Task: estimate the DFT-PBEsol result for CoRuSrO6 (P312).
Answer: highest spin magnetic moment among all atomic sites 0.614 μ_B

Task: estimate the r²SCAN+D3(BJ) result for ZrNa2Ge2SO6 (P1) (two widely spaced dopants).
Answer: computed width of the largest electronic gap close to EF 3.894 eV and computed E_gap (HOMO-LUMO) 3.894 eV

Task: estimate the DFT-HSE06 result for Ge on the In site in GaInSc3N5 (R3m) (1 of 4 replaced).
Answer: computed width of the largest electronic gap close to EF 1.503 eV and computed E_gap (HOMO-LUMO) 0.000 eV

Task: estimate the DFT-HSE06 result for the (010) surface of CsVCl6 (C2/m) (17.2 Å film).
Answer: computed Eg (direct) 1.947 eV